Q: What does MACE-MPA-0 (machine-learned potential) give for a sheet of SnO?
A: The heat of formation is -1.35 eV/atom.

Task: estimate the r2SCAN+D3(BJ)-ATM+SOC result for GaCuCl4 in P2/m, No. 10 (remark: doubtful: it includes the strain energy of another functional's geometry).
Answer: heat of formation -1.04 eV/atom

Q: What does DFT-LDA give for inverse perovskite SrLiH3?
A: The atomic volume is 10.1 Å³ per atom.

Task: estimate the r²SCAN result for NaLaHf2O6 in I-42m (-2% biaxial strain in the (110) plane).
Answer: atomic volume 12.8 Å³ per atom

Q: What does GGA-PBEsol give for NbRu in P4/mmm (at 6 GPa)?
A: The dilatation ΔV/V is -2.192 %.

Task: estimate the HSEsol result for ordered CdSe0.5Te0.5 in R3m, No. 160 (biaxially strained by +1.5% in the (0001) plane).
Answer: computed smallest direct gap 0.996 eV

Q: What does r²SCAN give for Mg2GeZnS4 in P4mm, No. 99 (strained +4.5% in shear between [100] and [001])?
A: The σ_shear is 1.997 GPa.

Q: What does revTPSS give for Hf2GeNbO8 in Amm2, No. 38 (remark: doubtful: it includes the strain energy of another functional's geometry)?
A: The heat of formation is -2.70 eV/atom.

Task: estimate the r²SCAN result for NbV3O8 in Cm (no spin).
Answer: computed VBM–CBM gap 0.00 eV

Q: What does PET-OMat-S (machine-learned potential) give for CoRhFe2 in Cmcm, No. 63 (biaxially strained by +1.5% in the (001) plane)?
A: The E(ε) − E(0) is 5.343 meV per atom and the average in-plane stress (σxx + σyy)/2 (tensile > 0) is 4.406 GPa.

Task: estimate the MACE-MPA-0 (machine-learned potential) result for FeNiO2 in C2/m (-1% biaxial strain in the (100) plane) (remark: doubtful).
Answer: E(ε) − E(0) 1.882 meV per atom and average in-plane stress (σxx + σyy)/2 (tensile > 0) -2.978 GPa

Task: estimate the GGA-PBE result for Ge2InTaO6 in P4/mmm, No. 123.
Answer: CBM effective mass 0.28 m_e

Q: What does GGA-PBE give for ThCr2Si2-type Co2PrSi2 in I4/mmm, No. 139 (biaxially strained by -0.8% in the (001) plane)?
A: The atomic volume is 15.1 Å³ per atom.

Q: What does MACE-MPA-0 (machine-learned potential) give for ordered Hf0.5Ti0.5NbO4 in I-42m, No. 121 (remark: without LO-TO splitting)?
A: The ω_max(Γ) is 674 cm-1.

Q: What does r2SCAN+D3(BJ) give for PdLi2O2 in Immm, No. 71 (biaxially strained by +1% in the (100) plane)?
A: The computed VBM–CBM gap is 1.53 eV.

Q: What does GGA-PBEsol give for La2FeAlO6 in P4/mmm (remark: doubtful)?
A: The heat of formation is -2.94 eV/atom.

Q: What does GGA-PBE give for NbTaCSi in P4/mmm?
A: The density of states within about 0.2 eV of the Fermi energy is 0.517 states/eV per atom and the average vF is 5.943 10⁵ m/s.

Q: What does GGA-PBEsol give for Ta2HfO6 in P-3m1, No. 164?
A: The atomic volume is 10.1 Å³ per atom.

Task: estimate the GGA-PBE result for ordered Mg0.2Zn0.8S in R3m, No. 160 (biaxially strained by +3% in the (0001) plane).
Answer: out-of-plane strain ε⊥ for the (0001) orientation -1.821 %

Q: What does SCAN give for Pt2Mo-type VNi2 in Immm (-2% uniaxial strain along [100])?
A: The density of states within about 0.2 eV of the Fermi energy is 0.771 states/eV per atom and the average vF is 3.866 10⁵ m/s.

Q: What does GGA-PBEsol give for GaPd3Ag3Sb in R3m, No. 160?
A: The density of states within about 0.2 eV of the Fermi energy is 0.339 states/eV per atom.

Task: estimate the RPBE result for CaBa2Cl6 in I4/mmm, No. 139.
Answer: computed smallest direct gap 5.045 eV

Q: What does GGA-PBEsol give for FeSi-type RuSi in P213?
A: The atomic volume is 12.9 Å³ per atom.

Q: What does GGA-PBE give for ordered YTa0.5Nb0.5O4 in Immm, No. 71 (at 5 GPa)?
A: The lattice parameter a is 6.446 Å, the b lattice parameter is 6.896 Å, the lattice parameter c is 7.084 Å, the theoretical density is 6.113 g/cm^3, the average nearest-neighbor distance is 2.019 Å and the shortest Ta–neighbor distance in the first coordination shell is 1.951 Å.

Q: What does GGA-PBEsol give for Al3Ga2InAs6 in Pm, No. 6 (strained +3% in shear between [010] and [001])?
A: The average nearest-neighbor distance is 2.468 Å, the shortest In–neighbor distance in the first coordination shell is 2.573 Å and the distance from In to its farthest first-shell neighbor is 2.608 Å.

Q: What does PBE+D3 give for ordered Ga0.75Al0.25P0.75As0.25 in Cm, No. 8 (biaxially strained by +1% in the (001) plane)?
A: The hole conductivity effective mass (directional harmonic mean) is 0.202 m_e, the E(ε) − E(0) is 1.917 meV per atom and the average in-plane stress (σxx + σyy)/2 (tensile > 0) is 1.434 GPa.

Q: What does r²SCAN give for CdPbSeTe in R3m, No. 160 (+1.6% [0001] uniaxial strain)?
A: The lattice parameter a is 4.304 Å, the lattice parameter c is 21.55 Å, the theoretical density is 7.581 g/cm^3, the average nearest-neighbor distance is 2.989 Å, the shortest Se–neighbor distance in the first coordination shell is 2.870 Å and the mean ε_trans is -0.529 %.

Q: What does PBE+D2 give for InOBr in Pmmn, No. 59 (+4.5% [010] uniaxial strain)?
A: The atomic volume is 21.7 Å³ per atom.

Q: What does PET-OMat-S (machine-learned potential) give for ordered Sn0.75Ge0.25O2 in Pmmm, No. 47 (biaxially strained by -1.5% in the (001) plane)?
A: The E(ε) − E(0) is 8.909 meV per atom and the average in-plane stress (σxx + σyy)/2 (tensile > 0) is -8.207 GPa.

Task: estimate the MACE-MPA-0 (machine-learned potential) result for SnCd3S2Se2 in P3m1, No. 156.
Answer: heat of formation -0.53 eV/atom

Task: estimate the GGA-PBE result for SiO2 in Ima2, No. 46 (biaxially strained by +1.6% in the (001) plane) (remark: doubtful).
Answer: hole conductivity effective mass (directional harmonic mean) 4.938 m_e

Q: What does DFT-LDA give for CuYRbN2 in P-4m2, No. 115?
A: The density of states within about 0.2 eV of the Fermi energy is 0.716 states/eV per atom, the spin polarisation of the electronic states near the Fermi level is 7.68 % and the highest spin moment of any atom is 0.079 Bohr magnetons.